IrPdZnAl (P4mm)
functional: r2SCAN
Ir–Al nearest-neighbor distance: 2.55 angstrom
Ir–Zn nearest-neighbor distance: 2.63 angstrom
Pd–Al nearest-neighbor distance: 2.63 angstrom

SrPb5S6 (C2/m)
functional: r2SCAN+rVV10
Pb 6s PDOS per atom integrated over occupied states: 1.9
centre of gravity of the occupied Pb 6s states with respect to the top of the valence band: -7.09 eV
Pb 6p PDOS per atom integrated over occupied states: 1.5
S 3p PDOS per atom integrated over occupied states: 4.8
centre of gravity of the occupied S 3p states with respect to the top of the valence band: -2.34 eV

Sc2PtB6 (Pbam)
functional: r2SCAN
ΔE$_{f}$: -0.7 eV per atom

tetragonal Ti$_{2}$CoNiPt$_{2}$Al$_{2}$ (P-4m2)
functional: r2SCAN
C$_{11}$: 309 GPa
C$_{12}$: 97.0 GPa
C$_{13}$: 169 GPa
C$_{33}$: 233 GPa
C$_{44}$: 100 GPa
C$_{66}$: 24.2 GPa

orthorhombic HfPtCu (Cmcm)
functional: r2SCAN
C$_{44}$: 60.8 GPa
C$_{55}$: 90.5 GPa
C$_{66}$: 66.9 GPa

orthorhombic PuNi$_{2}$GeH (Cmcm)
functional: r2SCAN
plasma energy ħω_p: 2.22 eV
rms band velocity at the Fermi level: 2.19 ×10⁵ m/s
ρλ: 23.6 ×10⁻¹⁶ Ω m²
lowest Drude plasma frequency: 1.78 eV
maximum plasma energy ħω_p: 2.66 eV
resistivity–mean free path product along the best axis: 17.5 ×10⁻¹⁶ Ω m²

orthorhombic CrPaSb$_{2}$O$_{8}$ (Cmmm)
functional: r2SCAN+U
Sb quadrupolar coupling constant C$_{Q}$ (absolute value): 63.9 MHz
highest nuclear quadrupole resonance frequency of antimony: 17.6 MHz

Y3RuPt2InSn2 (Amm2)
functional: r2SCAN
ρλ along the worst axis: 27.0 ×10⁻¹⁶ Ω m²

monoclinic SrAu$_{3}$Ge$_{2}$ (C2/m)
functional: r2SCAN
density of states at the Fermi level: 0.37 per eV per atom

CaHfIr (P4/nmm)
functional: r2SCAN
ΔE$_{f}$: -0.7 eV per atom

tetragonal Hf$_{2}$RuB$_{2}$ (P4/mbm)
functional: r2SCAN
ΔE$_{f}$: -0.9 eV per atom

monoclinic Tl$_{3}$NpSb$_{2}$Se$_{6}$ (C2/m)
functional: r2SCAN+rVV10
energy above the convex hull: 8 meV per atom
cohesive energy of the solid: 3.52 eV per atom
mass density: 7.50 g/cm^3
E$_{form}$ (SOC): -0.654 eV per atom

orthorhombic CaLa$_{3}$Mg$_{4}$ (Pmmm)
functional: r2SCAN
width of the hyperbolic region: 0.00 eV
average imaginary part of the interband relative permittivity (800–2500 nm): 37

monoclinic Sr$_{2}$Pd$_{6}$GeSb (C2/m)
functional: r2SCAN
Re(ε) at 633 nm: 0.15
Im(ε) at 633 nm: 16

Mn4Co8GeSi3 (R-3m)
functional: r2SCAN
Mn 3d PDOS per atom integrated over occupied states: 5.8
E$_{F}$-referenced center of mass of the occupied Mn 3d partial DOS: -2.47 eV
Co 3d PDOS per atom integrated over occupied states: 8.0
E$_{F}$-referenced center of mass of the occupied Co 3d partial DOS: -2.15 eV
Ge 4s PDOS per atom integrated over occupied states: 1.4
E$_{F}$-referenced center of mass of the occupied Ge 4s partial DOS: -10.19 eV

Zr(HPO4)2·H2O (P21/c)
functional: r2SCAN with spin–orbit coupling
electronic band gap at the r2SCAN+SOC level: 5.56 eV

hexagonal YMgGa (P-62m)
functional: r2SCAN
ρλ along the worst axis: 172 ×10⁻¹⁶ Ω m²

Na2NiRh2S6 (C2/m)
functional: HSE06
theoretical E$_{g}$: 1.4 eV

KAg2AmTe4 (I4mm)
functional: r2SCAN+rVV10
density of states at the Fermi level with spin-orbit coupling: 0.45 per eV per atom

orthorhombic LaPtZnGa$_{2}$ (Imm2)
functional: r2SCAN
mean net atomic charge of La from Bader analysis: 1.61 e
mean net atomic charge of Pt from Bader analysis: -1.45 e
mean net atomic charge of Zn from Bader analysis: 0.10 e
mean net atomic charge of Ga from Bader analysis: -0.13 e

trigonal RaBiPtO$_{6}$ (P312)
functional: r2SCAN
energy above the convex hull: 33 meV per atom
cohesive energy of the solid: 4.23 eV per atom
mass density: 7.84 g/cm^3
E$_{form}$ (SOC): -1.254 eV per atom

BaSrAg4 (Immm)
functional: r2SCAN
minimum Ag–Ag interatomic distance: 2.77 angstrom
Sr–Ag nearest-neighbor distance: 3.45 angstrom
Ba–Ag nearest-neighbor distance: 3.47 angstrom

monoclinic LiN$_{3}$ (C2/m)
functional: r2SCAN shifted to the HSE06 gap
n(0): 1.89
clamped-ion dielectric permittivity ε(∞): 3.57
589 nm refractive index: 1.94
Δn(λ → ∞): 1.048
birefringence Δn at 589 nm: 1.137
photon energy at which the direct absorption coefficient reaches 1 μm⁻¹: 5.52 eV

orthorhombic Rb$_{2}$CoF$_{5}$ (Pmmm)
functional: HSE06
theoretical min. direct gap: 4.10 eV